## CaLa2As3 (space group P-3m1)
r²SCAN+rVV10 results
mean Bader charge (Ca): 1.44 e
mean Bader charge (La): 1.65 e
mean Bader charge (As): -1.58 e